According to HSE06, a Zn atom occupying a Ga lattice site neighboring a Be atom occupying a Ga lattice site (Zn_Ga–Be_Ga) in GaN (net spin 0 μB at charge 0 and 1 μB at charge -1) (remark: one charge is never the lowest (negative U); one vibration describes it poorly; such values missed their lab check) has an effective phonon energy ħΩ in charge state 0, along the 0/-1 configuration coordinate of 56 meV and an effective phonon energy ħΩ in charge state -1, along the 0/-1 configuration coordinate of 52 meV.
According to HSE06, an interstitial H atom neighboring a Mg atom occupying a Hf lattice site (H_i–Mg_Hf) in baddeleyite-type HfO2 (net spin 1 μB at charge 0 and 0 μB at charge -1) (remark: one charge is never the lowest (negative U); such values missed their lab check) has an effective phonon energy ħΩ in charge state 0, along the 0/-1 configuration coordinate of 28 meV, a Franck–Condon shift d_FC in charge state -1, from the geometry of charge state 0 of 1.63 eV, a Huang–Rhys factor on the q = -1 potential energy surface, starting from the q = 0 structure of 47, an effective phonon energy ħΩ in charge state -1, along the 0/-1 configuration coordinate of 31 meV and a PL FWHM (0 K, electron capture, initial charge 0) of 0.62 eV.